First-principles data

At the GGA-PBEsol level, interphase-boundary diffusion of Si along coincidence-matched Mo(110)/Ta-terminated WC-prototype TaN(0001) (coincidence-site match of 15:14 surface cells, θ = 0.4°, TaN strain 1.4%, -0.7%) (remark: the same calculation in r2SCAN missed its lab check; an idealized interface) shows a Si_Mo–V_Mo pair migration barrier along [-111] of 1.57 eV, a Si_Mo–V_Mo pair migration barrier along [1-12] of 1.30 eV and a silicon interstitial or interstitialcy migration barrier in the [1-12] direction of 2.35 eV.